Computed values

Within PET-OMat-S (machine-learned potential), a neutral Si vacancy (site 2 of 6) in SnSi6 in C2/m (42-atom cell, Si-rich) is found to have a formation energy of 3.3 eV.

Within PET-OMAD-S (machine-learned potential), the neutral S vacancy (site 6 of 6) in TaMoS3Se in P3m1, #156 (36-atom supercell, elemental reference states) (remark: doubtful: it includes the strain energy of another functional's geometry) is found to have a formation energy of 3.4 eV.

Within HSE06, a neutral Sb antisite on the In site in In2Al5Sb7 in I-4m2, #119 (28-atom supercell, elemental reference states) (remark: doubtful: it includes the strain energy of another functional's geometry) is found to have a formation energy of 1.9 eV.

Within HSE06, a neutral S antisite on the Bi site in Y5Bi4S in I4/m, #87 (30-atom supercell, elemental reference states) (remark: doubtful: it includes the strain energy of another functional's geometry) is found to have a formation energy of -1.5 eV.